Computed values

formula & space group & system & theory & result \\
\hline
Ti12O23(O2) & Cm & - & HSE & calculated bandgap energy 3.94 eV \\
Ca$_{2}$Th$_{2}$C$_{5}$ & Pbam & - & r²SCAN & enthalpy of formation -0.22 eV per atom \\
HfZnAsN & P4/nmm & - & r²SCAN & enthalpy of formation -0.93 eV per atom \\
PtGaGe & F$\bar{4}$3m & - & r²SCAN & bulk modulus B 133 GPa \\
Li$_{2}$TeCl$_{6}$ & P$\bar{3}$1m & - & HSE & calculated E$_{g}$^dir 3.42 eV \\
ordered LiCuHg$_{0.5}$Zn$_{0.5}$SnS$_{4}$ & P$\bar{4}$ & - & r²SCAN & shear modulus G 22 GPa; elastic modulus (E) 59 GPa \\
B$_{2}$SO$_{6}$ & R32 & - & r2SCAN+rVV10 & magnetic moment 0.00 μ_B/atom \\
Sc3Hf2B4N3 & R-3m & (01-18) surface & r²SCAN & work function φ 3.04 eV \\
CuMg$_{4}$O$_{5}$ & I4/mmm & - & r²SCAN & bulk modulus B 173 GPa \\
La2CuO2(O2)2 & P-1 & - & r2SCAN+U+rVV10 & magnetic moment 0.00 μ_B/atom \\
CuTiRuO6 & Pna21 & (010) surface & r²SCAN & work function φ 6.71 eV \\
chalcopyrite lithium aluminum ditelluride & - & - & HSE & calculated E$_{g}$^dir 3.08 eV \\
KAgGaAlO$_{4}$ & Pc & - & r²SCAN & shear modulus G 36 GPa; elastic modulus (E) 95 GPa \\
BaSc2IrGe & P4/nmm & - & r²SCAN & largest atomic magnetic moment 0.11 μ_B; magnetization 0.05 T; absolute value of the spin polarization at E$_{F}$ 5 %; energetic preference for ferromagnetism over the lowest-lying alternative ordering 7 meV per magnetic atom \\
Zn3MoN4 & Pmn21 & - & HSE & calculated E$_{g}$^dir 3.56 eV \\
Ba$_{3}$Nb$_{2}$O$_{7}$(O$_{2}$) & P1 & - & r²SCAN & volume per atom 16.2 Å³/atom \\
Nb$_{2}$WB$_{2}$ & P4/mbm & - & r²SCAN & bulk modulus B 286 GPa \\
LiCa$_{4}$GaAs$_{2}$Te$_{3}$ (101) & P2/m & - & r2SCAN+rVV10 & surface formation energy 0.56 J/m^2 \\
MnFe$_{3}$Pt$_{5}$ & Cm & - & r²SCAN & mass per unit volume 15.37 g/cm³; decomposition energy (negative if stable) 98 meV per atom; energy of cohesion 5.40 eV per atom; DOS(E$_{F}$) 0.46 per eV per atom \\
ZrW3Zn & P4mm & - & r²SCAN & magnetic moment 0.00 μ_B/atom \\
Al$_3$MgN$_4$Na & P-1 & - & HSE & calculated bandgap energy 3.94 eV \\
Ac3SbP2 & Immm & (001) surface & r2SCAN+rVV10 & surface formation energy 0.67 J/m^2 \\
NiMn$_{3}$O$_{8}$·4H$_{2}$O & P$\bar{1}$ & - & r2SCAN+rVV10 & bulk modulus B 41 GPa \\
HfMnAs$_{2}$ & P3m1 & - & r²SCAN & volume per atom 22.0 Å³/atom \\